Computed values

## fourth transition state in the aqueous cleavage of the Si-N bond of Si(NH2)3-NHSi(NH2)3 (a cluster model of silicon nitride) by HF2⁻, 3 further explicit waters, etchant at 1 mol/L, associative path; at this point: Si-N breaks
B3LYP-D4/C-PCM results
Si-N distance (bond to the leaving group): 2.438 Å
magnitude of the imaginary frequency: 126 cm-1

## reduced-density amorphous InGaZnO4 (ρ = 5.53 g cm⁻³), O atom (bonded to 2 In and 1 Ga; 2.63 Å from the defect) at interstitial H (charge -1; as a hydroxyl; nearest metals Zn at 2.4 Å, Zn at 2.5 Å, Zn at 2.6 Å, In at 3.3 Å and Ga at 3.4 Å)
LAK on r²SCAN geometries results
remark: such values missed their lab check; a learned potential made the glass; it may ionize in a larger cell; metals trap two of the electrons, and in HSE06 such forms are almost never as stable as charge +1; includes a lasting rearrangement of the glass
quadrupole coupling C_Q of ¹⁷O: 4.51 MHz

## baddeleyite (ZrO2), zirconium–oxygen divacancy, charge -3, spin 1/2, on the O site with 3 Zr at a mean 2.09 Å, about C1 symmetry, nucleus: Zr with 7 O at 2.06 to 2.28 Å, 3.39 Å from the atom with the most spin
PBEsol on HSE06 geometries results
remark: hardly checked against measurements for such a metal; much of the isotropic part may be the PAW potential's error; the isotropic part is numerically unsure by about 3 MHz; the orbital term is left out, and may be large; the isotropic part lacks core polarization
isotropic ⁹¹Zr hyperfine coupling a: -7.96 MHz

## bare, unpassivated (100) TiN, C atom (bonded to 2 O, and to N of the surface) of intact adsorbed CO2, surface coverage 0.86 nm⁻²
RPBE ΔSCF on r²SCAN+rVV10 geometries results
remark: not checked against measurements
core-level C 1s binding-energy shift (relative to C bonded to 2 O in gaseous CO2, after adding the adsorbate-free surface's work function): -6.66 eV

## reaction Ni(CH2CHCH2)2* + H* → Ni(CH2CHCH2)* + CH3CHCH2* on the Ni(111) surface
optB88-vdW//rev-vdW-DF2 results
remark: the same calculation in rev-vdW-DF2 missed its lab check; the saddle is only one stage's, and another may be higher; DFT didn't follow the whole path
activation barrier from the separately adsorbed reactants: 1.10 eV

## reaction MoOF4(g) + e⁻ → MoF4⁺(g) + O(g) + 2e⁻
CCSD(T)//ωB97X-D3(BJ) results
remark: not checked against measurements; some of this molecule's thresholds have a large triples correction
thermochemical threshold energy at 0 K: 15.54 eV

## the aqueous equilibrium [Ta(C6H4O2)(OH)3(H2O)] + C6H6O2 ⇌ [Ta(C6H4O2)2(OH)(H2O)2] + H2O, ligand, in any protonation state: catecholate
r²SCAN-D4/SMD//B3LYP-D4 with no outer waters results
remark: not checked against measurements, and ωB97M-V/SMD's mean absolute error on binding constants is 8.1 log units
log10 of the equilibrium constant at 25 °C: -0.7

## the gas-phase dissociative ionization e⁻ + VF → V + F⁺ + 2 e⁻
r²SCAN-D4//ωB97X-D3(BJ) results
remark: not checked against measurements; a ground state's spin is unsure
thermochemical threshold energy at 0 K: 23.75 eV

## (Ca, Hf)-codoped w-GaN with Ca on 8.33% and Hf on 8.33% of cation sites, (0001) growth plane, +2% biaxial strain, one quasi-random Ga40Ca4Hf4N48 simulation cell, free of domain walls
r2SCAN results
remark: the same calculation in r2SCAN+rVV10 missed its lab check
piezoelectric constant d33,f of a clamped film (along its normal): 5.43 pm/V

## orthorhombic Lu5Ni2In4 (#55), geometry optimized at the r²SCAN level, axis convention c < a < b
r2SCAN results
ballistic conductance per area (across the (111) plane): 0.472 ×10¹⁵ S/m²

## cubic Li2AuGa (#216)
r2SCAN results
remark: not checked against measurements
share of the projected density of states at the Fermi level (Ga p orbitals): 64 %

## Al at the Σ9 (114)[1-10] symmetric tilt grain boundary in fcc Rh, substituting on the most open Rh site, one solute atom per 1.23 nm²
r2SCAN results
remark: this method missed its lab check
segregation energy from a substitutional site in bulk Rh (negative if bound): -0.12 eV

## amorphous Si3N4 with 4.3 NH2 and 4.3 NH per nm², methylsilane adsorbed, 1.16 nm² cell, gas at 10 Pa
transition-state theory on r²SCAN+rVV10 results
remark: not checked against measurements; one patch of a glass that a learned potential made; the slab has a lower form
log10 of the equilibrium fractional coverage by the intact molecule, ignoring reactions (250 °C): -8.4

## c-BAs, H interstitial
DD-RSH-CAM results
distance from the H atom to its nearest neighbour, B (charge +1): 1.25 Å
distance from the H atom to its nearest neighbour, B (charge 0): 1.20 Å
distance from the H atom to its nearest neighbour, B (charge -1): 1.21 Å

## hexagonal GaN (#186), I1 stacking fault on (0001), 2% biaxial tensile strain in the plane
LDA on r²SCAN geometries results
remark: not checked against measurements
fault energy: 22.6 mJ/m²

## Si-for-Al substitution in the TiN(001)/a-Al2O3/TiN(001) stack (excess O: 5.2 nm⁻²), site coordinated to 1 N and 5 O, 2.2 Å from the electrode's surface plane at interface 1, 8.6×10¹³ cm⁻²
HSE06 results
remark: one site in one model
number of Bader electrons that the electrode gains from the defect: 0.36
Bader charge of the Si atom: 3.26 e